DFT results

Within HSE06, the Zn–Cr complex (Zn_Si–Cr_i) in diamond cubic Si (space group Fd-3m) (charge 0, spin 2, about Cs symmetry, nucleus: Si with 4 Si at 2.33 to 2.41 Å and 1 Cr at 2.55 Å, 2.55 Å from the atom with the most spin) (remark: the isotropic part lacks core polarization) is found to have an isotropic ²⁹Si hyperfine parameter A_iso of 9.75 MHz and an anisotropic ²⁹Si hyperfine constant b (A∥ = a + 2b) of 0.70 MHz.